DFT results

crystal; symmetry; method; magnetic moment per atom [μ_B/atom]
La2GaN2; P4/nmm; r²SCAN; 0.00
NaGeSi2As3; C2/m; r²SCAN+rVV10; 0.00